r²SCAN run on Al2Sc6N (Fm-3m), element: H finished: average binding energy of interstitial H = 0.82 eV, relative volume change on filling with hydrogen = -0.3 %, energy above competing phases after full H insertion = 73 meV atom⁻¹